Computed values

Calculations on a vacancy on the strontium sublattice in tetragonal O7 Si2 Sr2 Zn1 (space group P-42$_{1}$m) with r2SCAN with HSE06 band edges (remark: further charges may be stable) yield a transition level above valence band (-1/-2) of 1.96 eV and a transition level below conduction band (-1/-2) of 3.85 eV. Calculations on a dysprosium dopant on a mercury site in monoclinic Cd1 Hg1 O2 (space group C2/m) (in equilibrium with the host's decomposition products) with r2SCAN with HSE06 band edges (remark: The perfect crystal gains by a distortion that a defect or a carrier set off in the larger supercell, so it is probably unstable at 0 K, and these numbers are for the undistorted form) yield a formation energy with Fermi level at valence band top (charge +1) of 1.58 eV and a formation energy with Fermi level at valence band top (charge 0) of 3.44 eV.